First-principles data

AlAg2CaF8 (P2/m, No. 10) by r2SCAN + spin-orbit coupling -> orbital moment μ_L of Ag for b-axis magnetisation 0.040 μ_B, Ag orbital moment for magnetization along [0.60 0 1] 0.047 μ_B
ScCu4S4 (I-42m, No. 121) by DFT-r2SCAN -> mean Bader effective charge Q_B of Cu 0.51 e, mean Bader effective charge Q_B of Sc 1.65 e, mean Bader effective charge Q_B of S -0.92 e
SrS2 (C2/c, No. 15) by r2SCAN+rVV10 -> mean Bader effective charge Q_B of Sr 1.54 e, mean Bader effective charge Q_B of S -0.77 e
CrCaP2O7 (P-1, No. 2) by DFT-HSE06 -> calculated E_g^dir 4.67 eV
AlAu3Cu (C2/m, No. 12) by DFT-r2SCAN -> colour parameter L* 86, CIE a* 2, b* coordinate in CIELAB colour space 15, C*_ab 15
Al2MgSc (Cmcm, No. 63) by DFT-r2SCAN -> reflectivity at 450 nm 56 %, reflectivity at 550 nm 57 %, reflectivity at 633 nm 58 %, reflectivity at 650 nm 57 %
CuPd8La3 (R3m, No. 160) by DFT-r2SCAN -> reflectivity at 450 nm 50 %, reflectivity at 550 nm 53 %, reflectivity at 633 nm 52 %, reflectivity at 650 nm 54 %
SnURb2Se4 (P2/m, No. 10) by DFT-HSE06 -> calculated E_g^dir 1.71 eV
CrK2FrO4 (I-42m, No. 121) by DFT-HSE06 -> calculated bandgap 2.20 eV
Pd2ZrMgSb2 (I-42d, No. 122) by DFT-r2SCAN -> formation energy -0.83 eV/atom
In2PtSr2 (C2/m, No. 12) by DFT-r2SCAN -> elastic constant C46 4.3 GPa
LiSbTeO6 (P-31c, No. 163) by DFT-r2SCAN -> elastic constant C11 243 GPa, elastic constant C12 114 GPa, elastic constant C13 9.6 GPa, elastic constant C33 71.5 GPa, elastic constant C44 12.7 GPa, elastic constant C15 -10.7 GPa